Relaxed structures from a DFT study of a Si vacancy near the interface of Si3N4 on Si(001)

They can include metastable forms and reference structures, such as a clean host or a free molecule. Learned potentials proposed many of the starting structures, and made any amorphous part.

A periodic cell (H36N144Si325, charge -1, net moment 1 μB), relaxed in HSE06:
505
Lattice="11.5491 11.5491 0 -11.5491 11.5491 0 0.5542 0.4135 28.1478" pbc="T T T"
Si -4.985 8.943 0.044
Si 6.556 8.943 0.029
N -4.677 15.082 0.034
N 6.871 15.08 0.038
N -0.134 5.012 0.117
N -4.993 10.629 0.135
N 6.545 10.629 0.117
N -0.136 16.559 0.11
H 0.099 5.984 0.272
H 0.089 17.535 0.254
N -7.502 15.495 0.467
N 4.046 15.491 0.467
N -7.393 11.769 0.588
N 4.154 11.767 0.571
Si -1.836 12.003 0.803
Si 9.707 11.997 0.804
Si -1.621 4.553 0.989
Si -1.823 8.471 0.964
Si -1.62 16.099 0.987
Si -1.836 20.016 0.964
Si 2.495 3.464 1.149
Si 2.491 15.012 1.145
Si -9.001 11.517 1.248
Si 2.548 11.518 1.236
Si -5.902 15.35 1.212
Si 5.645 15.349 1.215
Si 2.825 7.722 1.348
Si -5.904 11.407 1.421
Si 5.641 11.407 1.409
Si 2.826 19.272 1.351
Si -6.331 7.832 1.563
Si 5.218 7.831 1.556
Si -1.581 2.363 2.217
Si -1.58 13.914 2.219
Si 2.136 5.657 2.348
Si 2.132 17.207 2.346
Si -1.766 6.391 2.376
Si -1.774 17.937 2.375
Si -5.656 5.804 2.511
Si -1.908 10.202 2.484
Si 9.632 10.199 2.485
Si -5.657 17.353 2.509
Si -9.38 9.635 2.591
Si 2.172 9.638 2.584
Si -5.554 13.464 2.575
Si 5.993 13.461 2.572
Si -9.272 13.356 2.708
Si 2.274 13.354 2.703
Si -5.825 9.674 2.943
Si 5.72 9.677 2.933
Si 0.196 6.05 3.698
Si -3.511 13.708 3.721
Si 8.037 13.706 3.72
Si 0.19 17.602 3.697
Si 0.209 2.148 3.783
Si -3.666 6.048 3.768
Si 0.108 9.88 3.77
Si 0.208 13.697 3.784
Si -3.67 17.595 3.769
Si 0.1 21.425 3.771
Si 3.976 5.768 3.888
Si 3.973 17.314 3.886
Si -3.713 9.842 3.957
Si 7.827 9.845 3.957
Si -7.395 13.476 4.06
Si 4.151 13.475 4.055
Si -7.703 9.731 4.23
Si 3.847 9.732 4.227
Si -3.615 4.076 5.109
Si 0.191 4.106 5.107
Si 0.185 7.918 5.138
Si -3.616 15.624 5.113
Si 0.188 15.658 5.105
Si 0.167 19.465 5.143
Si 0.171 0.225 5.186
Si -3.681 7.876 5.242
Si 7.851 7.878 5.238
Si -3.649 11.818 5.22
Si 0.173 11.775 5.19
Si 7.898 11.819 5.223
Si 3.958 7.694 5.321
Si -7.494 15.474 5.303
Si 4.052 15.471 5.301
Si 3.956 19.239 5.315
Si -7.537 11.669 5.498
Si 4.012 11.671 5.496
Si -1.715 4.055 6.505
Si -1.717 7.838 6.545
Si -1.715 15.607 6.506
Si -1.747 19.39 6.548
Si 2.07 4.031 6.562
Si -5.609 7.827 6.59
Si 2.032 7.841 6.618
Si 5.936 7.832 6.605
Si -1.734 11.731 6.589
Si 9.817 11.732 6.59
Si -5.521 15.58 6.56
Si 2.067 15.575 6.559
Si 6.028 15.574 6.554
Si 2.025 19.384 6.606
Si -9.534 11.748 6.683
Si -5.526 11.731 6.681
Si 6.02 11.735 6.684
Si 2.019 11.753 6.686
Si -1.736 2.156 7.906
Si -1.709 5.929 7.94
Si -1.722 9.759 7.915
Si 9.803 9.763 7.92
Si -1.727 13.705 7.905
Si -1.748 17.482 7.943
Si 2.043 2.151 7.979
Si -5.568 5.922 7.953
Si 2.068 5.925 7.968
Si -5.565 9.744 7.959
Si -9.482 9.757 7.959
Si 2.077 9.769 7.969
Si 5.979 9.757 7.971
Si -5.562 13.693 7.973
Si 2.045 13.702 7.987
Si 5.983 13.695 7.98
Si -5.575 17.474 7.968
Si 2.054 17.472 7.957
Si 0.136 2.161 9.334
Si -3.642 5.933 9.299
Si 4.02 5.951 9.297
Si -3.633 9.712 9.296
Si 0.168 9.75 9.332
Si 7.901 9.747 9.323
Si -7.525 9.76 9.278
Si 4.027 9.776 9.299
Si -7.533 13.699 9.28
Si -3.625 13.71 9.302
Si 0.141 13.701 9.346
Si 4.015 13.702 9.295
Si 7.916 13.702 9.314
Si -3.667 17.48 9.338
Si 0.157 17.47 9.331
Si 4.017 17.49 9.271
Si 0.153 21.272 9.317
Si 0.186 5.911 9.358
Si -3.6 11.712 10.524
Si -7.525 11.718 10.559
Si 0.178 11.725 10.617
Si 4.025 11.734 10.596
Si 7.895 11.736 10.598
Si 11.678 11.711 10.558
Si -3.653 4.064 10.718
Si 4.01 4.051 10.684
Si -3.647 7.806 10.714
Si 0.184 7.83 10.723
Si 7.888 7.837 10.722
Si 4.027 7.856 10.693
Si 0.16 15.607 10.747
Si 4.007 15.616 10.683
Si 0.164 19.358 10.731
Si 4.022 19.381 10.671
Si 0.212 4.034 10.781
Si -3.696 15.59 10.755
Si -5.531 11.725 11.806
Si -9.493 11.727 11.854
Si 5.959 11.773 11.922
Si -5.609 7.8 12.048
Si -1.74 11.666 11.951
Si 9.804 11.672 11.958
Si 2.109 11.757 11.953
Si 5.926 15.634 12.047
Si -1.731 4.066 12.094
Si -1.735 7.776 12.1
Si 2.113 7.833 12.089
Si 5.949 7.835 12.072
Si -5.671 15.602 12.103
Si -1.759 15.613 12.103
Si 2.113 15.633 12.094
Si -1.753 19.33 12.114
Si 2.116 19.363 12.079
Si 2.171 4.054 12.153
Si -5.539 9.844 13.178
Si 2.076 21.399 13.24
Si -1.743 9.755 13.343
Si 2.091 9.857 13.318
Si 5.985 9.874 13.277
Si -9.365 13.537 13.334
Si -5.665 13.537 13.274
Si -1.751 13.593 13.27
Si 9.829 13.603 13.272
Si 5.899 13.676 13.319
Si 9.809 9.766 13.355
Si 2.147 13.66 13.35
Si 5.82 5.961 13.541
Si 5.898 17.478 13.547
Si -1.714 5.911 13.597
Si 2.224 5.978 13.583
Si -1.772 17.46 13.61
Si 2.131 17.498 13.586
Si -7.481 10.307 14.372
Si -3.712 13.528 14.525
Si 7.877 13.559 14.538
Si 0.218 2.022 14.584
Si -3.693 9.726 14.642
Si 4.054 10.078 14.573
Si -7.49 12.785 14.608
Si 0.175 13.572 14.59
Si 7.877 9.744 14.683
Si 0.172 9.777 14.701
Si 0.2 21.343 14.685
Si 4.031 13.799 14.784
Si -3.718 5.844 14.91
Si -3.794 17.381 14.909
Si 0.276 5.931 14.959
Si 0.206 17.484 14.985
Si 4.04 5.911 15.128
Si 4.026 17.63 15.071
Si 4.11 8.224 15.887
Si -7.436 8.504 15.906
Si -3.742 11.682 15.921
Si 0.093 11.721 16.011
Si 7.908 11.721 15.952
Si 11.758 11.736 16.006
Si 0.224 3.798 16.087
Si -3.77 7.869 16.127
Si 7.763 7.859 16.141
Si 4.027 11.883 16.116
Si -3.771 15.251 16.076
Si 0.135 15.341 16.095
Si 7.888 15.287 16.078
Si 0.3 7.975 16.236
Si 0.301 19.558 16.231
Si 3.993 15.427 16.555
Si -7.404 13.099 16.934
H -1.929 9.804 17.119
H 9.615 9.818 17.131
Si -1.716 3.162 17.289
Si -1.801 8.314 17.297
Si -1.884 12.206 17.264
Si 9.783 12.24 17.294
Si -1.804 14.685 17.274
Si -1.804 19.873 17.285
Si -5.649 8.541 17.424
Si 5.867 8.527 17.424
Si 2.38 8.671 17.367
Si 6.047 11.706 17.381
Si 1.997 11.79 17.39
Si 2.362 20.306 17.388
Si -5.491 11.706 17.512
Si -9.514 11.907 17.534
Si 6.175 14.772 17.64
Si -5.321 14.466 17.742
Si 1.792 14.864 17.719
Si 1.696 3.162 17.861
N -5.496 10.099 18.202
N 6.063 10.128 18.151
N 2.116 10.244 18.24
N -9.413 10.309 18.28
N 2.772 7.417 18.526
N 6.287 13.11 18.457
N 1.622 13.195 18.469
N 2.775 19.017 18.504
N 1.32 1.568 18.613
H -5.234 6.593 18.649
N -5.923 7.34 18.649
N -4.894 12.924 18.639
N 5.634 7.357 18.698
H 6.377 6.67 18.756
N -1.754 3.997 18.885
H 0.04 7.196 18.878
H 6.803 10.073 18.858
N -1.771 15.506 18.88
N -4.918 15.75 18.941
N 6.647 15.886 18.945
N 1.319 16.072 18.934
H 0.046 18.77 18.863
N 1.292 4.47 18.994
H -4.816 10.053 18.967
N 4.001 5.045 19.422
Si 4.174 6.782 19.37
N -0.411 9.885 19.437
Si -1.616 11.15 19.385
Si 9.915 11.157 19.44
N 4.005 16.651 19.42
Si 4.166 18.387 19.372
N -0.412 21.455 19.447
Si 1.365 7.333 19.517
Si 1.368 18.907 19.505
Si -1.722 8.714 19.614
Si -1.714 20.262 19.596
Si -3.329 4.071 19.683
Si -3.34 15.578 19.705
Si -0.235 15.78 19.749
Si -0.253 4.225 19.809
Si 1.257 10.144 19.77
Si 1.249 21.723 19.804
Si 0.784 12.914 20.035
N 8.733 10.045 20.083
N -2.788 10.075 20.127
Si 0.625 1.315 20.196
N -0.876 12.418 20.21
Si 6.412 13.253 20.215
Si -6.207 15.764 20.163
Si 5.358 15.853 20.177
Si 2.459 16.451 20.248
Si 2.46 4.878 20.257
Si -5.027 13.18 20.337
H -1.494 13.201 20.385
N 1.654 8.728 20.532
N 10.546 12.33 20.46
N 1.651 20.293 20.529
N 7.809 14.19 20.639
N 0.415 2.898 20.725
H 9.923 13.089 20.72
N -6.429 14.158 20.689
N -3.701 14.188 20.732
N 5.095 14.259 20.698
N 0.502 14.47 20.656
N 1.744 6.327 20.799
N 1.601 11.535 20.79
N 1.748 17.901 20.785
H -7.534 10.246 20.913
H 4.003 10.234 20.88
N -9.998 11.521 20.882
N -2.246 7.77 20.995
H 6.135 8.674 21.04
N -2.232 19.318 20.981
N -3.164 5.064 21.095
H -5.429 8.621 21.119
N -3.161 16.62 21.089
N 4.162 7.131 21.16
N 4.16 18.73 21.158
N -0.612 5.079 21.306
N -0.596 16.617 21.255
Si 2.592 7.705 21.508
N 5.996 12.124 21.504
Si 2.583 19.282 21.513
H -5.035 5.79 21.578
Si -3.186 9.222 21.602
Si 8.359 9.216 21.582
N -5.512 12.087 21.605
N -5.783 16.579 21.636
H -5.028 17.247 21.558
Si -1.961 6.164 21.698
N 6.632 9.233 21.729
N 5.774 16.654 21.651
Si -1.945 17.71 21.676
N 3.077 4.349 21.806
N -4.912 9.216 21.762
N 3.082 15.938 21.801
N -7.55 10.405 21.92
N 3.998 10.406 21.884
Si -0.286 15.048 22.045
Si -3.23 15.188 22.046
Si 8.276 15.164 22.016
Si -0.328 3.516 22.101
Si 4.289 5.667 22.186
Si 2.656 11.479 22.214
Si -6.665 13.312 22.182
Si 4.886 13.346 22.154
Si 4.28 17.259 22.194
Si -5.836 10.554 22.346
Si 5.71 10.583 22.285
Si -8.9 11.466 22.265
N -1.794 2.804 22.418
N -8.381 13.112 22.393
N 3.173 13.13 22.357
N -1.747 14.373 22.426
H 0.05 8.718 22.452
H 0.055 20.296 22.466
Si 2.496 3.098 22.846
H -0.529 11.583 22.811
H 11.019 11.582 22.818
Si 2.511 14.663 22.826
N -0.239 7.954 23.048
N -0.234 19.516 23.043
N 2.417 8.073 23.097
N 2.417 19.632 23.107
N 0.813 3.051 23.248
N -2.566 9.554 23.233
N 8.978 9.551 23.215
N 0.833 14.602 23.218
N -2.276 6.434 23.428
N -2.258 17.978 23.416
N -3.548 15.374 23.748
N 7.97 15.377 23.732
Si -1.726 8.095 23.828
N -9.45 10.837 23.835
N 2.095 10.845 23.788
N -0.656 11.544 23.82
N 10.892 11.536 23.828
N -6.11 13.569 23.838
N 5.441 13.577 23.816
Si -1.726 19.644 23.816
N 4.233 5.927 23.898
Si 1.115 7.424 23.925
N -3.318 12.504 23.889
N 8.221 12.501 23.874
Si -2.434 13.975 23.931
Si 9.084 13.982 23.932
N 4.225 17.499 23.906
Si 1.111 18.977 23.926
N -5.481 10.804 24.048
N 6.06 10.82 23.999
N 1.373 5.785 24.108
N 1.371 17.338 24.095
H 4.432 7.927 24.233
Si -2.314 11.088 24.192
Si 9.23 11.086 24.18
Si 2.667 9.253 24.29
H 4.429 19.47 24.269
Si 2.666 20.795 24.323
N 3.083 3.518 24.382
Si 6.586 12.425 24.446
N 3.093 15.078 24.365
Si -3.162 5.343 24.493
Si -4.957 12.423 24.463
H 0.615 16.825 24.537
Si -3.139 16.892 24.496
H 0.619 5.276 24.558
Si 2.843 5.193 24.745
N -7.252 8.825 24.712
N 4.299 8.829 24.68
Si 2.838 16.749 24.742
Si 0.808 11.548 24.767
Si 0.446 14.3 24.841
Si 0.797 23.091 24.788
Si 0.429 2.744 24.865
N -4.51 6.308 24.905
N -4.5 17.844 24.9
Si 5.498 5.632 25.014
Si 5.492 17.195 25.019
N -1.281 2.53 25.09
N -1.258 14.069 25.095
Si -7.084 14.334 25.081
Si 4.471 14.341 25.066
N 1.407 8.445 25.306
Si -5.991 9.759 25.323
Si 5.558 9.769 25.28
N 1.4 19.98 25.32
N 1.306 13.04 25.53
N -1.452 19.955 25.543
N 1.288 1.485 25.555
N -1.446 8.407 25.551
N -6.317 15.685 25.793
N 5.234 15.691 25.787
N 0.396 4.086 25.923
N -2.739 10.834 25.867
N 8.802 10.833 25.853
N 0.413 15.639 25.905
N -2.43 4.909 26.023
N -2.408 16.46 26.027
N 0.352 10.722 26.141
Si 0.119 9.047 26.247
N -4.973 12.55 26.208
N 6.575 12.552 26.189
N 0.34 22.261 26.156
Si -1.246 3.741 26.266
N -4.566 8.835 26.303
N 6.981 8.835 26.283
Si 8.818 9.224 26.349
N -7.623 13.268 26.327
N 3.933 13.277 26.314
Si -1.225 15.287 26.264
Si 0.11 20.587 26.256
Si 6.766 7.07 26.448
Si -2.725 9.224 26.36
N 2.818 5.332 26.489
Si -4.785 7.071 26.461
N 4.752 10.572 26.519
N 2.82 16.883 26.485
N 5.19 6.515 26.559
N -6.797 10.565 26.557
N 5.187 18.066 26.571
Si 2.315 13.265 26.94
H -7.521 10.035 27.019
H 4.03 10.036 26.977
Si -3.548 11.932 27.046
Si 7.999 11.93 27.032
Si -6.51 12.173 27.017
Si 5.04 12.174 27
Si -9.239 13.26 26.955
Si 4.444 5.06 27.07
Si 4.443 16.606 27.07
Si 1.427 4.569 27.171
Si 1.429 16.119 27.164
H -1.316 3.256 27.646
H -1.281 14.809 27.647
Si -2.964 5.09 27.693
N -3.771 6.582 27.713
Si -2.959 16.64 27.69
N -3.768 18.132 27.702
Si 0.45 11.079 27.819
Si 0.446 22.618 27.833
N 2.072 3.179 27.948
N -2.517 12.872 27.914
N 9.03 12.862 27.908
N 2.074 14.729 27.94
N 0.054 9.257 28.015
N -9.516 11.88 28.011
N 2.036 11.886 27.997
N 0.05 20.793 28.024
H -3.172 7.315 28.082
H 3 8.32 28.066
N -2.703 8.992 28.067
N 8.839 8.996 28.057
H -3.782 14.53 28.128
H 7.764 14.527 28.13
H -3.173 18.866 28.074
H 3.001 19.872 28.069
